Simulation summary

compound  symmetry  case  theory  result
GaSb  F$\bar{4}$3m  Ga recoil, bonded to 4 Sb, 144-atom cell at 0 K, kicked about 3° off [-1-1-1], 68° from pointing at a bonded neighbour, on a line that passes 2.3 Å from the Sb atom 4.5 Å ahead, one trajectory after a recoil of 6.31 eV  r²SCAN molecular dynamics  elapsed time t at peak PE 252.8 fs; recoil atom displacement at peak potential energy 4.21 Å; Ga–Ga distance of closest approach in the simulation cell 2.68 Å; shortest Ga-Sb interatomic distance in the supercell during the trajectory 2.47 Å; Sb–Sb distance of closest approach in the simulation cell 3.44 Å
GaP  F$\bar{4}$3m  Ga recoil, bonded to 4 P, 144-atom cell at 0 K, kicked about 3° off [100], 53° from pointing at a bonded neighbour, on a line that passes 1.8 Å from the P atom 4.2 Å ahead, one trajectory after a recoil of 18.8 eV  r²SCAN molecular dynamics  elapsed time t at peak PE 205.3 fs; recoil atom displacement at peak potential energy 3.47 Å; Ga–Ga distance of closest approach in the simulation cell 1.95 Å; shortest Ga-P interatomic distance in the supercell during the trajectory 2.00 Å; P–P distance of closest approach in the simulation cell 2.43 Å